Simulation summary

* MgCoCuO4 (space group Imma), Va_O^× defect (4-fold site), 28-atom cell: r2SCAN net spin moment of the cell 8 μB, largest spin moment on one atom 1.513 μB
* MgZn2Se2Te(100) surface (space group Imm2), 8.3 Å film: r2SCAN electron affinity 3.28 eV
* CdCoOS(100) surface (space group P4/nmm), 11.2 Å film: HISS (remark: doubtful: the run may have ended in a false, metastable or unconverged electronic or spin state) calculated band gap 0.00 eV
* CaYCuTe3(010) surface (space group P2_1/m), 8.4 Å film: BLYP ionization energy 4.46 eV
* RuB (space group P6_3/mmc): HSE06 calculated band gap 0.00 eV
* InGa5P4As2 (space group C222), Zn substituting for Ga (site 1 of 3), 1 in 10: HSE06 (remark: doubtful: it includes the strain energy of another functional's geometry) substitution energy 1.18 eV
* MgW4Ir5 (space group P4/mmm): OFR2 density of states within about 0.2 eV of the Fermi level 0.461 states/eV per atom
* Hf2NbZr3GeSi2 (space group Amm2): HSE06 volume 19.0 Å³/atom
* Cd2Hg2Zn4Se5S3 (space group Pm): r2SCAN (remark: doubtful: it includes the strain energy of another functional's geometry) energy of mixing from CdHgZn2S4 and CdHgZn2Se4 in the R3m structure 8.103 meV/atom
* YTaN2O (space group Pmc2_1): r2SCAN+D3(BJ) volume 12.9 Å³/atom
* Ba2Ag4Sn3Bi (space group P-4m2), Sb_Sn defect (4-fold site), 1 in 12: r2SCAN+SOC density of states within about 0.4 eV of the Fermi level 0.442 states/eV per atom
* V3Cr3Pd2 (space group R32): r2SCAN (remark: doubtful) energy of formation -0.03 eV/atom
* Ag2AlTe3 (space group Cc): PBEsol bulk modulus 50 GPa
* La2PtN2 (space group I4/mmm), C_N defect, 1 in 10: optB88-vdW (remark: doubtful: it includes the strain energy of another functional's geometry) substitution energy 2.92 eV
* Sc3GeS2 (space group P-3m1), Ta_Sc defect (next to 6 S), 3.7% Ta: r2SCAN density of states within about 0.4 eV of the Fermi level 0.382 states/eV per atom
* Y3RhZn2 (space group P4/mmm), Co_Rh defect, 1 in 4: PBEsol+SOC density of states within about 0.4 eV of the Fermi level 0.748 states/eV per atom, net spin moment of the cell 0.440 μB, largest spin moment on one atom 0.797 μB, largest orbital moment on one atom, in size 0.069 μB
* SrNbNO2 (space group P4mm), Y_Sr defect, 1 in 8: r2SCAN lattice constant a 3.928 Å, lattice constant c 4.511 Å, mean distance from the doped site to its 8 nearest neighbours 2.540 Å, change in volume per atom -0.873 %
* CaSnO3, (110) film, about 12 Å thick (on the ordered crystal's own axes), with Ba for the outermost Ca: HSE06 (remark: doubtful: the cells may differ in a second way, such as a distortion that only some of them made, so their differences needn't come from the stated change) electron affinity 1.89 eV
* Ba3Ga2Ge2 (space group Immm): WC calculated band gap 0.00 eV
* Sc2S(10-10) surface (space group P6_3/mmc), 8.9 Å film: HSEsol (remark: doubtful: it includes the strain energy of another functional's geometry) surface energy 1.34 J/m2
* TiNi8 (space group I4/mmm), (100) surface, 3.7 Å film: PBEsol density of states within about 0.2 eV of the Fermi level 1.619 states/eV per atom, spin polarisation near the Fermi level -64.22 %, largest spin moment on one atom 0.713 μB
* CaZn2Al2 (space group P4/nmm), Sn_Zn defect (5-fold site), 5% Sn: optB88-vdW density of states within about 0.4 eV of the Fermi level 0.335 states/eV per atom
* CN, (010)-oriented slab, about 11 Å thick, with Si for the outermost C: HSE06 calculated band gap 0.00 eV
* Y2Cu4AlGe3 (space group C222), Zn substituting for Ge (5-fold site), 1 in 9: PET-MAD-S 1.6 (machine-learned potential) substitution energy 0.98 eV